Calculated properties

Compound & Case & Functional & Remark & Result \\
\hline
amorphous indium gallium zinc oxide with an atomic ratio of In:Ga:Zn = 2:3:1 & metal with the most spin at an O vacancy holding one H (charge 0; with one electron trapped on metals) & HSE06 on r²SCAN geometries & not checked against measurements; a learned potential made the glass; this method's Ga and In couplings were 30 to 70% too small in two measured radicals; the isotropic part lacks core polarization; such forms are almost never the stable ones; some sites may ionize in a larger cell & isotropic ¹¹⁵In hyperfine coupling (mean over 4 sites where that is In) 3643 MHz; isotropic ¹¹⁵In HFCC (minimum over 4 sites with In as that atom) 1828 MHz; maximum isotropic ¹¹⁵In hyperfine coupling constant among 4 sites where that atom is In 6098 MHz; scatter (1σ) of the isotropic ¹¹⁵In hyperfine coupling (over 4 sites where that is In) 2058 MHz; isotropic ⁶⁹Ga hyperfine coupling (mean over 4 sites where that is Ga) 2067 MHz; isotropic ⁶⁹Ga hyperfine coupling (lowest of 4 sites where that is Ga) 1474 MHz \\
amorphous indium gallium zinc oxide with an atomic ratio of In:Ga:Zn = 3:1:2 & In atom (neighbours O at 2.12, 2.14, 2.14, 2.14, 2.33 and 2.41 Å; nearest metal In at 3.20 Å; 3.32 Å from the defect) at interstitial H (charge 0; as H on metal; nearest metals Zn at 1.9 Å, In at 2.1 Å, In at 2.4 Å, Zn at 2.8 Å and In at 3.3 Å) & DFT (r2SCAN) & a learned potential made the glass; the structure isn't a minimum in HSE06; this method's Ga and In couplings were 30 to 70% too small in two measured radicals; the isotropic part lacks core polarization; this form is never the stable one in HSE06 & ¹¹⁵In Fermi contact hyperfine coupling -44.4 MHz; principal value of A(¹¹⁵In) with the smallest magnitude -43.7 MHz; intermediate-magnitude principal value of the ¹¹⁵In hyperfine tensor -44.4 MHz; largest-magnitude principal value of the ¹¹⁵In hyperfine tensor -45.1 MHz \\
a-In-Ga-O (cation ratio In:Ga = 1:2) & In atom (neighbours O at 2.05, 2.11, 2.13, 2.13, 2.16 and 2.39 Å; nearest metal Ga at 3.10 Å; 4.7 Å from the defect) at an O vacancy holding one H (charge 0; as H on metal; the missing O was bonded to 2 In and 1 Ga; nearest metals Ga at 1.8 Å, In at 2.2 Å, In at 2.3 Å, Ga at 3.0 Å and Ga at 3.4 Å) & DFT (r2SCAN) & not checked against measurements; a learned potential made the glass; this method's Ga and In couplings were 30 to 70% too small in two measured radicals; the isotropic part lacks core polarization; this form is never the stable one in HSE06 & ¹¹⁵In Fermi contact hyperfine coupling 61.6 MHz; principal value of A(¹¹⁵In) with the smallest magnitude 59.1 MHz; intermediate-magnitude principal value of the ¹¹⁵In hyperfine tensor 59.4 MHz; largest-magnitude principal value of the ¹¹⁵In hyperfine tensor 66.2 MHz \\
a-In-Zn-O (cation ratio In:Zn = 1:3) & In atom (neighbours O at 2.12, 2.16, 2.21 and 2.24 Å; nearest metal Zn at 3.02 Å; 1.76 Å from the defect) with the most spin in its sphere at an O vacancy (charge +1; the missing O was bonded to 2 In and 2 Zn; nearest metals In at 1.8 Å, Zn at 2.3 Å, In at 2.6 Å, Zn at 3.2 Å and Zn at 3.3 Å) & HSE06 on r²SCAN geometries & not checked against measurements; a learned potential made the glass; it may ionize in a larger cell; this method's Ga and In couplings were 30 to 70% too small in two measured radicals; the isotropic part lacks core polarization; this form is never the stable one in HSE06 & ¹¹⁵In Fermi contact hyperfine coupling 4388 MHz; principal value of A(¹¹⁵In) with the smallest magnitude 4295 MHz; intermediate-magnitude principal value of the ¹¹⁵In hyperfine tensor 4300 MHz; largest-magnitude principal value of the ¹¹⁵In hyperfine tensor 4569 MHz \\
a-In-Zn-O (cation ratio In:Zn = 1:2) & In atom (neighbours O at 2.10, 2.11, 2.11, 2.12 and 2.20 Å; nearest metal Zn at 3.00 Å; 5.31 Å from the defect) at an O vacancy holding one H (charge 0; as H on metal; the missing O was bonded to 3 Zn; nearest metals Zn at 1.6 Å, Zn at 1.7 Å, Zn at 2.8 Å, Zn at 3.1 Å and In at 3.2 Å) & LAK on r²SCAN geometries & not checked against measurements; a learned potential made the glass; the isotropic part lacks core polarization; this form is never the stable one in HSE06 & ¹¹⁵In Fermi contact hyperfine coupling 32.7 MHz; principal value of A(¹¹⁵In) with the smallest magnitude 31.7 MHz; intermediate-magnitude principal value of the ¹¹⁵In hyperfine tensor 32.4 MHz; largest-magnitude principal value of the ¹¹⁵In hyperfine tensor 34.0 MHz \\
amorphous In-Ga oxide (In:Ga = 2:1) & In atom (neighbours O at 2.06, 2.12 and 2.12 Å; nearest metal In at 3.26 Å; 3.37 Å from the defect) with the most spin in its sphere at an O vacancy holding one H (charge 0; as H on metal; the missing O was bonded to 2 In and 1 Ga; nearest metals Ga at 1.9 Å, In at 2.2 Å, In at 2.3 Å, In at 3.4 Å and In at 3.5 Å) & DFT (r2SCAN) & not checked against measurements; a learned potential made the glass; this method's Ga and In couplings were 30 to 70% too small in two measured radicals; the isotropic part lacks core polarization; this form is never the stable one in HSE06 & ¹¹⁵In Fermi contact hyperfine coupling 5378 MHz; principal value of A(¹¹⁵In) with the smallest magnitude 5280 MHz; intermediate-magnitude principal value of the ¹¹⁵In hyperfine tensor 5282 MHz; largest-magnitude principal value of the ¹¹⁵In hyperfine tensor 5572 MHz \\
amorphous In-Ga-Zn oxide (In:Ga:Zn = 2:1:1) & In atom (neighbours O at 2.11, 2.13, 2.15, 2.21 and 2.30 Å; nearest metal Ga at 3.04 Å; 2.28 Å from the defect) at an O vacancy (charge +1; the missing O was bonded to 2 In and 2 Zn; nearest metals In at 2.1 Å, Zn at 2.2 Å, In at 2.3 Å, Zn at 2.5 Å and Zn at 3.5 Å) & DFT (r2SCAN) & not checked against measurements; a learned potential made the glass; it may ionize in a larger cell; this method's Ga and In couplings were 30 to 70% too small in two measured radicals; the isotropic part lacks core polarization; this form is never the stable one in HSE06 & ¹¹⁵In Fermi contact hyperfine coupling 795 MHz; principal value of A(¹¹⁵In) with the smallest magnitude 774 MHz; intermediate-magnitude principal value of the ¹¹⁵In hyperfine tensor 775 MHz; largest-magnitude principal value of the ¹¹⁵In hyperfine tensor 836 MHz \\
amorphous indium gallium zinc oxide with an atomic ratio of In:Ga:Zn = 2:1:2 & metal with the most spin at an O vacancy (charge +1) & LAK on r²SCAN geometries & not checked against measurements; a learned potential made the glass; the isotropic part lacks core polarization; such forms are almost never the stable ones; most sites may ionize in a larger cell & isotropic ¹¹⁵In hyperfine coupling (mean over 7 sites where that is In) 3232 MHz; isotropic ¹¹⁵In HFCC (minimum over 7 sites with In as that atom) 1748 MHz; maximum isotropic ¹¹⁵In hyperfine coupling constant among 7 sites where that atom is In 4797 MHz; scatter (1σ) of the isotropic ¹¹⁵In hyperfine coupling (over 7 sites where that is In) 998 MHz; isotropic ⁶⁷Zn hyperfine coupling (mean over 5 sites where that is Zn) 332 MHz; isotropic ⁶⁷Zn hyperfine coupling (lowest of 5 sites where that is Zn) 223 MHz \\
amorphous indium gallium zinc oxide with an atomic ratio of In:Ga:Zn = 1:3:6 & In atom (neighbours O at 2.03, 2.11, 2.14, 2.19 and 2.41 Å; nearest metal Ga at 3.18 Å; 4.86 Å from the defect) at an O vacancy (charge +1; the missing O was bonded to 2 Ga and 2 Zn; nearest metals Ga at 1.8 Å, Zn at 2.2 Å, Zn at 2.4 Å, Ga at 3.0 Å and Zn at 3.1 Å) & LAK on r²SCAN geometries & not checked against measurements; a learned potential made the glass; it may ionize in a larger cell; the isotropic part lacks core polarization; this form is never the stable one in HSE06 & ¹¹⁵In Fermi contact hyperfine coupling 141 MHz; principal value of A(¹¹⁵In) with the smallest magnitude 138 MHz; intermediate-magnitude principal value of the ¹¹⁵In hyperfine tensor 138 MHz; largest-magnitude principal value of the ¹¹⁵In hyperfine tensor 145 MHz \\
amorphous indium gallium zinc oxide with an atomic ratio of In:Ga:Zn = 4:1:1 & In atom (neighbours O at 2.07, 2.08, 2.12, 2.24 and 2.34 Å; nearest metal Zn at 3.00 Å; 2.47 Å from the defect) at an O vacancy holding one H (charge 0; as H on metal; the missing O was bonded to 2 In, 1 Ga and 1 Zn; nearest metals Zn at 1.9 Å, In at 1.9 Å, Zn at 2.7 Å, In at 2.7 Å and In at 3.5 Å) & DFT (r2SCAN) & not checked against measurements; a learned potential made the glass; it may ionize in a larger cell; this method's Ga and In couplings were 30 to 70% too small in two measured radicals; the isotropic part lacks core polarization; this form is never the stable one in HSE06 & ¹¹⁵In Fermi contact hyperfine coupling 57.2 MHz; principal value of A(¹¹⁵In) with the smallest magnitude 53.5 MHz; intermediate-magnitude principal value of the ¹¹⁵In hyperfine tensor 54.2 MHz; largest-magnitude principal value of the ¹¹⁵In hyperfine tensor 63.9 MHz \\
a-InGaZnO4 at a low density of 4.75 g/cm³ & In atom (neighbours O at 2.02, 2.09, 2.10 and 2.16 Å; nearest metal In at 3.23 Å; 2.33 Å from the defect) at an O vacancy (charge +1; the missing O was bonded to 3 In and 1 Ga; nearest metals In at 2.0 Å, In at 2.3 Å, In at 2.5 Å, Ga at 2.7 Å and Zn at 3.5 Å) & DFT (r2SCAN) & not checked against measurements; a learned potential made the glass; this method's Ga and In couplings were 30 to 70% too small in two measured radicals; the isotropic part lacks core polarization; this form is never the stable one in HSE06 & ¹¹⁵In Fermi contact hyperfine coupling 533 MHz; principal value of A(¹¹⁵In) with the smallest magnitude 510 MHz; intermediate-magnitude principal value of the ¹¹⁵In hyperfine tensor 513 MHz; largest-magnitude principal value of the ¹¹⁵In hyperfine tensor 574 MHz \\
amorphous indium gallium zinc oxide with an atomic ratio of In:Ga:Zn = 1:1:2 & In atom (neighbours O at 2.13, 2.14, 2.30, 2.33 and 2.35 Å; nearest metal Zn at 2.92 Å; 2.11 Å from the defect) with the most spin in its sphere at an O vacancy (charge +1; the missing O was bonded to 2 In and 2 Zn; nearest metals Zn at 2.0 Å, In at 2.1 Å, In at 2.3 Å, Zn at 2.4 Å and In at 3.2 Å) & DFT (r2SCAN) & not checked against measurements; a learned potential made the glass; this method's Ga and In couplings were 30 to 70% too small in two measured radicals; the isotropic part lacks core polarization; this form is never the stable one in HSE06 & ¹¹⁵In Fermi contact hyperfine coupling 2286 MHz; principal value of A(¹¹⁵In) with the smallest magnitude 2234 MHz; intermediate-magnitude principal value of the ¹¹⁵In hyperfine tensor 2236 MHz; largest-magnitude principal value of the ¹¹⁵In hyperfine tensor 2389 MHz \\
amorphous indium gallium zinc oxide with an atomic ratio of In:Ga:Zn = 3:2:1 & In atom (neighbours O at 2.08, 2.09, 2.13, 2.33 and 2.49 Å; nearest metal In at 3.18 Å; 2.14 Å from the defect) with the most spin in its sphere at an O vacancy (charge +1; the missing O was bonded to 3 In; nearest metals In at 2.1 Å, In at 2.4 Å, In at 3.2 Å, In at 3.3 Å and Ga at 3.5 Å) & LAK on r²SCAN geometries & not checked against measurements; a learned potential made the glass; it may ionize in a larger cell; the isotropic part lacks core polarization; this form is never the stable one in HSE06 & ¹¹⁵In Fermi contact hyperfine coupling 2256 MHz; principal value of A(¹¹⁵In) with the smallest magnitude 2207 MHz; intermediate-magnitude principal value of the ¹¹⁵In hyperfine tensor 2209 MHz; largest-magnitude principal value of the ¹¹⁵In hyperfine tensor 2352 MHz \\
a-In-Zn-O (cation ratio In:Zn = 2:1) & In atom (neighbours O at 2.13, 2.13, 2.17, 2.21, 2.23 and 2.45 Å; nearest metal In at 3.13 Å; 2.57 Å from the defect) at interstitial H (charge 0; as H on metal; nearest metals Zn at 1.8 Å, Zn at 1.9 Å, Zn at 2.4 Å, In at 2.6 Å and In at 2.9 Å) & DFT (r2SCAN) & a learned potential made the glass; the structure isn't a minimum in HSE06; this method's Ga and In couplings were 30 to 70% too small in two measured radicals; the isotropic part lacks core polarization; this form is never the stable one in HSE06 & ¹¹⁵In Fermi contact hyperfine coupling -43.6 MHz; principal value of A(¹¹⁵In) with the smallest magnitude -40.7 MHz; intermediate-magnitude principal value of the ¹¹⁵In hyperfine tensor -44.1 MHz; largest-magnitude principal value of the ¹¹⁵In hyperfine tensor -45.9 MHz \\
a-In-Zn-O (cation ratio In:Zn = 1:1) & In atom (neighbours O at 2.14, 2.16, 2.19, 2.30, 2.37 and 2.40 Å; nearest metal Zn at 3.27 Å; 4.62 Å from the defect) at an O vacancy (charge +1; the missing O was bonded to 2 In and 1 Zn; nearest metals In at 1.9 Å, In at 2.0 Å, Zn at 2.1 Å, Zn at 3.4 Å and Zn at 3.4 Å) & HSE06 on r²SCAN geometries & not checked against measurements; a learned potential made the glass; it may ionize in a larger cell; this method's Ga and In couplings were 30 to 70% too small in two measured radicals; the isotropic part lacks core polarization; this form is never the stable one in HSE06 & ¹¹⁵In Fermi contact hyperfine coupling 78.9 MHz; principal value of A(¹¹⁵In) with the smallest magnitude 78.0 MHz; intermediate-magnitude principal value of the ¹¹⁵In hyperfine tensor 78.1 MHz; largest-magnitude principal value of the ¹¹⁵In hyperfine tensor 80.6 MHz \\
amorphous indium gallium zinc oxide with an atomic ratio of In:Ga:Zn = 3:1:1 & In atom (neighbours O at 2.01, 2.04, 2.12, 2.23 and 2.31 Å; nearest metal In at 3.27 Å; 2.28 Å from the defect) at an O vacancy (charge +1; the missing O was bonded to 3 In; nearest metals In at 2.0 Å, In at 2.1 Å, In at 2.3 Å, In at 3.3 Å and Ga at 3.6 Å) & DFT (r2SCAN) & not checked against measurements; a learned potential made the glass; it may ionize in a larger cell; this method's Ga and In couplings were 30 to 70% too small in two measured radicals; the isotropic part lacks core polarization; this form is never the stable one in HSE06 & ¹¹⁵In Fermi contact hyperfine coupling 168 MHz; principal value of A(¹¹⁵In) with the smallest magnitude 164 MHz; intermediate-magnitude principal value of the ¹¹⁵In hyperfine tensor 165 MHz; largest-magnitude principal value of the ¹¹⁵In hyperfine tensor 177 MHz \\